{"compound": "zirconium monocarbide", "space_group": "Fm-3m", "system": "Mo interstitial defect (Mo_i)", "method": "r2SCAN", "remark": "not checked against measurements", "dissolution energy of Mo, referenced to bulk Mo [eV]": 8.32}